Simulation summary

[rev-vdW-DF2] the reaction Zn(C2H5)2* → Zn(C2H5)* + C2H5* on Pt(111) (remark: it probably has a faster way to split; the saddle is mainly another motion than the bond's breaking): stretched Zn-C bond length in the TS geometry (bond breaking) = 2.12 angstrom, magnitude of the TS imaginary frequency with the slab atoms held fixed = 49 1/cm, net charge on the adsorbate at the saddle point (Bader partitioning) = 0.49 e, zero-point vibrational energy correction to the forward reaction barrier = -0.01 eV